Within RPBE ΔSCF on r²SCAN+rVV10 geometries, a Cl atom (bonded to H, and to Ru of the surface; donating an H bond to O) of intact adsorbed HCl on Ru(0001) surface with a 1/4 ML p(2×2) oxygen adlayer in hcp hollow sites (adsorbed at an areal density of 0.99/nm²) (remark: not checked against measurements; at best metastable, as a reacted form is lower) is found to have a Cl 2p3/2 binding energy plus the adsorbate-free surface's work function minus the 2p3/2 binding energy of Cl bonded to H in gaseous HCl of -2.01 eV.
Within HSE06 hybrid DFT, Mg-site Hg in magnesium oxide (lowest-energy configuration for each charge state) (remark: the supercell may bias an open shell's anisotropy; not checked against measurements) is found to have a (+2/+1) charge transition level above the VBM at -1.5% hydrostatic volume change of 0.503 eV, a (+2/+1) charge transition level above the VBM at +1.5% hydrostatic volume change of 0.523 eV, a charge transition level ε(+2/+1) relative to the VBM at -2% biaxial strain in the (001) plane, most favorable defect orientation of 0.295 eV, a charge transition level ε(+2/+1) relative to the VBM at +2% biaxial strain in the (001) plane, most favorable defect orientation of 0.424 eV, a thermodynamic transition level (+2/+1) relative to the valence band maximum, uniaxial stress along [110] giving -1% strain, energetically preferred orientation of 0.441 eV and a thermodynamic transition level (+2/+1) relative to the valence band maximum, uniaxial stress along [110] giving +1% strain, energetically preferred orientation of 0.453 eV.
an isolated neutral Li–Ga atom pair (lowest electronic state found, classical scattering, repulsive part of the potential, Li projectile on a stationary Ga target, lab-frame energy) was studied in scalar-relativistic r²SCAN (remark: not checked against measurements), where its nuclear stopping cross-section ε_n at an incident energy of 110 eV equals 29.4 eV Å², its nuclear stopping cross-section ε_n at an incident energy of 330 eV equals 44.6 eV Å², its nuclear stopping cross-section ε_n at an incident energy of 1100 eV equals 58.7 eV Å² and its nuclear stopping cross-section ε_n at an incident energy of 3299 eV equals 67.5 eV Å².
the reaction cyclo[CH(SiI2)CHCHCHCH]* → cyclo[CH(SiI)CHCHCHCH]* + I* on Ni/Si-terminated NiSi(111) was studied in RPBE//rev-vdW-DF2 (remark: the top lies below the separated reactants or products), where its forward activation barrier from the adsorbed reactant equals -0.08 eV.
Within HSE06//r²SCAN+rVV10, a restructured surface of fluorine-containing amorphous SiO2 following uptake of 2.8 HF per nm² (1.45 nm² slab cell) (remark: a rebuilt layer, which a real surface needn't reach; one patch of a glass that a learned potential made) is found to have a shift of the vacuum level from the unmodified surface, relative to the potential deep in the slab of -0.51 eV.
A Xe atom (no bond to the surface) of reacted XeF2 (split into Xe (with no bond to the surface), HF (with H from the slab, with no bond to the surface) and F (on Si)) on 4H-SiC(0001), with one H on each top Si atom (coverage 1.02 per nm²) was studied in r²SCAN ΔSCF on r²SCAN+rVV10 geometries (remark: not checked against measurements; other products may be lower), where its Xe 3d5/2 CLS relative to Xe coordinated to 2 F in an isolated XeF2 molecule equals -4.47 eV, its initial-state term of ΔE_B(Xe 3d5/2) relative to Xe attached to 2 F in XeF2 gas equals -3.60 eV and its final-state term of ΔBE(Xe 3d5/2) vs. gas-phase XeF2 (reference Xe bonded to 2 F) equals -0.87 eV.
the dissociative attachment process e + SiHFCl → H + SiFCl⁻ in the gas phase was studied in CCSD(T)//ωB97X-D3(BJ) (remark: not checked against measurements), where its thermodynamic threshold energy at 0 K equals 1.13 eV.
Within rev-vdW-DF2, a 4-layer stack of BN in Ab Ba Ac Ca stacking (stacking order: bottom → top, anions: uppercase) (remark: not checked against measurements) is found to have an atom-averaged electrostatic potential of layer 2 minus that of layer 1 (counting from the bottom) of 30.5 mV, an atom-averaged electrostatic potential of layer 3 minus that of layer 2 (counting from the bottom) of 136.0 mV and an atom-averaged electrostatic potential of layer 4 minus that of layer 3 (counting from the bottom) of -24.1 mV.
A vacancy of Al in α-Al2O3 in R-3c (net spin 2 μB at charge +1 and 3 μB at charge 0, in a metastable form at charge +1) was studied in r2SCAN meta-GGA (remark: may be a broken-symmetry spin state; the spin is unsure; such barriers missed their lab check, and real ones can be far lower), where its hole capture barrier E_b (classical, CCD, initial charge state q = 0) equals 0.06 eV and its Marcus activation energy for hole capture by the defect in charge state 0 equals 0.06 eV.
Within r²SCAN+rVV10, the band of the skeletal bend at C bonded to four Si (mixed with the motion of the slab's own bonds; one mode per cell) at the reacting site after the step Si2H6(g) → Si2H5* + H* (at the two atoms of one dimer (bare Si and bare C)) on clean 2×1-reconstructed Si(001) surface (2.4 nm² per periodic cell) (remark: the product may have lower forms) is found to have a vibrational frequency in the harmonic approximation of 595 1/cm.
an isolated neutral Rh–Cd atom pair (state: lowest found, energy reference: free atoms) was studied in scalar-relativistic PBE0 (remark: not checked against measurements), where its pair interaction energy at an interatomic distance of 1.4 Å equals 42.08 eV, its pair interaction energy at an interatomic distance of 1.5 Å equals 27.35 eV, its pair interaction energy at an interatomic distance of 1.6 Å equals 17.54 eV, its pair interaction energy at an interatomic distance of 1.8 Å equals 6.795 eV, its pair interaction energy at an interatomic distance of 2 Å equals 2.018 eV and its pair interaction energy at an interatomic distance of 2.2 Å equals 0.034 eV.
Within transition-state theory on HSE06-D3(BJ)//r²SCAN+rVV10, the reaction N-[C4H8O]* + Ru(EtCp)2 → N-Ru(EtCp)* + [C4H8O]EtCp* (Ru(EtCp)2 = bis(ethylcyclopentadienyl)ruthenium) at a full inhibitor layer of butanal (bound by butanal → C4H8O*; 0.9 per nm²) on non-crystalline Si3N4 with 4.3 surface NH2 and 4.3 surface NH per square nanometer (10 Pa gas pressure, 1.16 nm² cell) (remark: not checked against measurements; a structure isn't fully relaxed; from a constrained structure, not a true saddle; its edge-sharing tetrahedra may be unusually reactive; one patch of a glass that a learned potential made; the slab has a lower form; with estimated vibrations) is found to have a log10 k_fwd (k_fwd in s⁻¹, adsorbed reactant) at 250 °C of -47.5.
an unsupported (110) nanosheet comprising 2 cationic layers of t-HfO2 (P42/nmc) (Miller indices refer to a 3.6 × 3.6 × 5.2 Å cell, 2 O per 26 Å² cell on each surface replaced by 2 F each) was studied in HSE06 on r²SCAN+rVV10 geometries (remark: not checked against measurements; the film left that phase as it relaxed, and what it became depends on the search), where its area-normalized excess energy ΔE/2A (average of both faces, relative to the crystal and free HF and H2O at 0 K) equals -1.546 J m-2, its total energy referenced to the monoclinic (P21/c) bulk crystal and isolated HF and H2O at T = 0 K equals -1099.6 meV per cation and its vacuum-level difference ΔE_vac between the two sides (absolute value) equals 0.00 eV.
a free-standing Hf0.5Zr0.5O2 slab (parent phase: monoclinic P21/c, orientation: (-111), cation layers: 3) (alternating planes of hafnium and zirconium, lateral lattice allowed to relax, areas as originally cut, pristine surfaces) was studied in one-shot HSE06 on r²SCAN+rVV10 orbitals and geometries (remark: not checked against measurements; the k-mesh can miss a band edge), where its ionization energy averaged over both surfaces equals 7.67 eV, its electron affinity averaged over both surfaces equals 2.33 eV and its calculated electronic band gap (counting any surface states) equals 5.33 eV.
Within r2SCAN meta-GGA, an O atom (bonded to 3 In; 3.05 Å from the defect) at an O vacancy holding one H (charge +1; as H on metal; the missing O was bonded to 3 In; nearest metals In at 2.0 Å, In at 2.2 Å, In at 2.5 Å, In at 3.2 Å and In at 3.7 Å) in In2O3 with an amorphous structure (remark: not checked against measurements; a learned potential made the glass; without the cell's charged background, about 0.2 eV higher per unit of positive charge; with the core hole its sign may differ) is found to have an initial-state ΔBE(O 1s) vs. the O mean in the defect-free film of 0.15 eV and a defect-induced initial-state shift in the O 1s binding energy of the same atom of 0.11 eV.
The reaction SiH3* + H* → SiH2* + H2(g) (elimination from an adsorbed fragment; the group's H leaves with the other site's H) at neighbouring atoms of two dimers in one row (Ge-SiH3 and Ge-H) on H-terminated Ge(001)-(2×1) except at the reaction site (in-plane supercell area 2.56 nm²) was studied in rev-vdW-DF2//r²SCAN+rVV10 (remark: not checked against measurements), where its reaction energy including product desorption, at the best site found equals 0.86 eV.
Within r²SCAN+rVV10 on rescaled rev-vdW-DF2 geometries, Cl in place of one Si atom in the top plane of the Si/Ti-terminated C54-TiSi2(131) surface (axes a < b < c, Cl relaxes off the site) (remark: the same calculation in rev-vdW-DF2 missed its lab check on pure metals) is found to have an E_sub (Cl from HCl(g) − ½H2(g), Si to Si(s)) of -1.77 eV and a segregation energy E_seg with respect to the same type of site at a depth of 4.6 Å (negative if this site is favoured) of -3.50 eV.
Within binary-encounter-Bethe (BEB) theory on Hartree-Fock orbitals with an ωB97M-V threshold, gaseous NClBr (name: bromochloronitrogen) (remark: not checked against measurements) is found to have a 70 eV total electron ionisation (EI) cross-section of 8.50 Å², a 100 eV total electron ionisation (EI) cross-section of 8.19 Å², a 200 eV total electron ionisation (EI) cross-section of 6.39 Å², a 500 eV total electron ionisation (EI) cross-section of 3.69 Å² and a 1000 eV total electron ionisation (EI) cross-section of 2.22 Å².
Within PBE0-D3(BJ), the gas-phase reaction SiBr(OMe)3 → SiBr(OMe)2 + OMe is found to have a Si-O bond distance to the departing ligand in the reactant complex of 1.613 Å, a Σ(Wiberg-Mayer bond orders) to the leaving ligand of 0.79, a relaxed bond force constant k_relaxed for the bond that dissociates of 516 N/m, a QTAIM charge of the leaving ligand in the reactant of -0.81 e and an electronic bond dissociation energy without fragment relaxation of 499 kJ mol⁻¹.
Within r²SCAN+rVV10//rev-vdW-DF2, adsorbed Si(CH3)3(OC(CH3)(CHC(CH3)(O))) on copper (111) (remark: the same calculation in rev-vdW-DF2 missed its lab check) is found to have a binding energy to the surface (negative if bound) of -1.37 eV and a formation energy ΔE_f with respect to gaseous CH4, H2O, SiH4 and H2 of 5.07 eV.
Within B2GP-PLYP-D3(BJ)//ωB97X-D3(BJ), the gas-phase bond fission of AsClBr2 yielding AsBr2 + Cl (remark: not checked against measurements) is found to have a bond dissociation energy at 0 K of 3.05 eV.
the surface reaction CH2N* → CH2* + N* on the Si-terminated MnP-type RhSi(011) surface (axes b < a < c) was studied in rev-vdW-DF2 (remark: this method missed its lab check), where its forward activation barrier from the adsorbed reactant equals 1.98 eV.
Within rev-vdW-DF2, the reaction Al(CH3CH(CH2)CH3)3Cl* → Al(CH3CH(CH2)CH3)3* + Cl* on Al/Sc-terminated Al3Sc(111) (remark: this method missed its lab check; only an estimate, as no saddle converged) is found to have a forward activation barrier from the adsorbed reactant of 0.18 eV.
The B interstitial in zinc-blende SiGe in F-43m (an ordered alloy, charge +1, atom: B with 1 Si at 2.02 Å and 4 Ge at 2.15 to 2.34 Å, part of the defect) was studied in PBEsol ΔSCF on r²SCAN geometries (remark: such values missed their lab check, which had only other elements; one k-point can split like atoms by about 0.3 eV; less sure, as charge may have moved towards the hole), where its B 1s core-level shift with respect to B_Ge in the -1 charge state equals 1.55 eV.
The reaction 1/2 O2(g) → O(surface) on initially bare Al(110), after adsorbing 1.1 O per nm² (0.90 nm² cell) was studied in rev-vdW-DF2//r²SCAN+rVV10 (remark: r2SCAN+rVV10 missed its lab check), where its avg. reaction energy, zero to current coverage equals -4.09 eV.
Ta((CH3)3CNH2)(NH2) adsorbed on N-terminated ε-TaN(10-11) was studied in rev-vdW-DF2, where its shortest Ta–N bond length between adsorbate and surface equals 2.03 Å, its minimum Ta(ads)-Ta(surf) bond distance equals 2.83 Å, its shortest N–Ta bond length between adsorbate and surface equals 2.42 Å, its C–C bond length in the adsorbate equals 1.53 Å, its maximum Ta–N bond distance in the adsorbate equals 2.30 Å and its d_C–N of the adsorbed species equals 1.51 Å.
an antiparallel bilayer of H-WTe2 on H-MoTe2 in AbA AcA stacking (sites lettered from the bottom, anions in capitals, strained to a common lattice) was studied in optB86b-vdW (remark: not checked against measurements), where its ΔV (top vacuum − bottom vacuum) equals 20.8 mV.
An O atom (bonded to 2 Ga and 1 Zn; 3.71 Å from the defect) at an O vacancy (charge 0; the missing O was bonded to 2 Ga and 1 Zn; nearest metals Ga at 1.6 Å, Ga at 1.6 Å, Zn at 2.0 Å, Zn at 3.8 Å and In at 3.8 Å) in InGaZnO4 with an amorphous structure was studied in HSE06 on r²SCAN geometries (remark: such values missed their lab check; a learned potential made the glass), where its ¹⁷O quadrupole coupling C_Q (eQV_zz/h) equals 4.88 MHz.
Within ωB97M-V//ωB97X-D3(BJ), the formation of the Zr(OH)⁺/F⁻ ion pair in electron collisions with free ZrF(OH) molecules (remark: not checked against measurements; a ground state's spin is unsure) is found to have a thermodynamic threshold energy at 0 K of 9.45 eV.
the Ruddlesden-Popper form of Sr3Zr2O7 ((001) film at 0% biaxial strain, space group Cmc21, the ideal Ruddlesden-Popper cell's axes a ≤ b) was studied in DFT (PBEsol) (remark: not checked against measurements), where its lattice parameter a equals 4.103 Å, its cell parameter along the b axis equals 4.103 Å, its c equals 20.771 Å, its V_f.u. equals 174.83 Å³ and its average cation–anion–cation bond angle between linked octahedra equals 156.6 degrees.
Within HISS, F interstitial in amorphous In-Ga-Zn-O (In:Ga:Zn = 1:4:1) (site occupied as fluoride at defect charge -1, F bound 1.96 Å from Ga and 2.11 Å from Zn, electron chemical potential at the CBM, ½F2 reference state) (remark: a learned potential made the glass; not checked against measurements; one site in one model) is found to have a formation energy at charge -1 of -3.69 eV.
Within HSE06 on r²SCAN geometries, N replacing O at a screw-type threading dislocation with a c-type Burgers vector in zinc oxide in P63mc (b = [0001], line direction [0001], lowest-energy core found, one defect every 10.4 Å along the line) (remark: the same calculation in r2SCAN missed its lab check in Si) is found to have a binding energy to the dislocation (positive = attractive) at a Fermi level 0.39 eV above the VBM of 3.67 eV and a binding energy to the dislocation (positive = attractive) at a Fermi level 2.42 eV above the VBM of 0.61 eV.